Calculated properties

## Al4 Sr1 in #139
DFT (r2SCAN) results
rms displacement along one axis at 0 K (Sr): 0.045 Å
rms displacement along one axis at 0 K (Al): 0.057 Å

## Ca2 Mo1 O6 Zn1 in #146
DFT (r2SCAN) results
rms displacement along one axis at 0 K (Ca): 0.051 Å
rms displacement along one axis at 0 K (Zn): 0.042 Å
rms displacement along one axis at 0 K (Mo): 0.033 Å
rms displacement along one axis at 0 K (O): 0.059 Å